Computed values

MgMnRh4O8 (F-43m)
functional: optB88-vdW
remark: doubtful: it includes the strain energy of another functional's geometry
heat of formation: -1.4 eV per atom

Sc2Ge2S5 (No. 164)
functional: r2SCAN+rVV10
calculated direct band gap: 1.029 eV

ZnRhIrGe (No. 216), (110) slab, 8.6 Å film
functional: PET-OMat-S (machine-learned potential)
γ_surf: 1.0 J m-2

TaAgS3 (No. 63)
functional: GGA-PBEsol
N(E) within ~0.4 eV of E_F: 0.073 states/eV per atom